{"formula": "La2Ir5Zn5", "sg": "#47", "xc": "DFT (r2SCAN)", "ΔHf [eV per atom]": -0.5}
{"formula": "LaRh2In2", "sg": "#129", "xc": "DFT (r2SCAN)", "ΔHf [eV per atom]": -0.6}